With r2SCAN+rVV10, we obtain for an isolated iridium adatom on the (111) surface of gold subjected to 1.5% tensile biaxial strain (remark: functionals disagree on its spin) a nearest-neighbor Au distance at the saddle point of the minimum-barrier hop of 2.52 angstrom, a saddle-point height over the outermost atom of the clean surface, lowest-energy hopping path of 1.66 angstrom, a Bader charge at the saddle point of the lowest-barrier hop of 0.04 e and an abs(m_s) of the adatom from Hirshfeld partitioning, saddle point of the lowest-barrier hop of 1.49 Bohr magnetons.